Simulation summary

| Compound | System | Method | Remark | Thermochemical threshold Eth(0 K) [eV] |
|---|---|---|---|---|
| gas-phase ion-pair formation e⁻ + VH(OEt)3 → VH(OEt)2⁻ + OEt⁺ (rearranged) + e⁻ | - | r2SCAN-D4//ωB97X-D3(BJ) | not checked against measurements | 9.31 |
| the gas-phase dissociative ionization e⁻ + IrCp(NCMe) → Ir(NCMe) + Cp⁺ + 2 e⁻ | NCMe: acetonitrile | ωB97M-V//ωB97X-D3(BJ) | not checked against measurements | 12.99 |
| gas-phase dissociative electron attachment e⁻ + Y(NH2)(OiPr)2 → Y(OiPr)2⁻ + NH2 | - | ωB97M-V//ωB97X-D3(BJ) | not checked against measurements | 3.28 |
| gas-phase dissociative electron attachment e⁻ + GeMe2(OMe)2 → GeMe2(OMe) + OCH3⁻ | - | CCSD(T)//ωB97X-D3(BJ) | not checked against measurements | 2.65 |
| gas-phase electron-impact dissociative ionization Sb(NCO)₃ + e⁻ → NCO⁺ + Sb(NCO)₂ + 2e⁻ | - | B2GP-PLYP-D3(BJ)//ωB97X-D3(BJ) | not checked against measurements | 15.21 |
| gas-phase dissociative ionization e⁻ + TiCl3(dmp) → TiCl3⁺ + dmp + 2 e⁻ | dmp: 3-dimethylaminopropyl | ωB97M-V//ωB97X-D3(BJ) | not checked against measurements | 11.83 |
| the gas-phase ion-pair formation e⁻ + CoCp(C4H6) → CoCp⁻ + 1,3-C4H6⁺ + e⁻ | ligand: butadiene | r2SCAN-D4//ωB97X-D3(BJ) | not checked against measurements; the double hybrid and the other functionals disagree; a structure keeps a stray imaginary mode | 10.76 |
| tert-butyl-cation-forming dissociative ionization of gas-phase Sc(tBu)Cl₂, e⁻ + Sc(tBu)Cl₂ → ScCl₂ + [C(CH3)3]⁺ + 2 e⁻ | - | CCSD(T)//ωB97X-D3(BJ) | not checked against measurements | 9.86 |
| the gas-phase ion-pair formation e⁻ + W(NtBu)(NMe2) → W(NtBu)⁻ + NMe2⁺ (rearranged) + e⁻ | - | ωB97M-V//ωB97X-D3(BJ) | not checked against measurements; a ground state's spin is unsure | 8.52 |
| gas-phase ion-pair formation e⁻ + InH(NMe2) → InH⁻ + NMe2⁺ (rearranged) + e⁻ | - | B2GP-PLYP-D3(BJ)//ωB97X-D3(BJ) | not checked against measurements | 6.61 |
| gas-phase dissociative ionization e⁻ + Ni(OH)(dmap) → Ni(OH)⁺ + dmap + 2 e⁻ | dmap: 1-dimethylamino-2-propoxo | r2SCAN-D4//ωB97X-D3(BJ) | not checked against measurements | 12.77 |
| gas-phase dissociative ionization e⁻ + SbCl3(SMe2) → SbCl2(SMe2) + Cl⁺ + 2 e⁻ | - | r2SCAN-D4//ωB97X-D3(BJ) | not checked against measurements | 16.48 |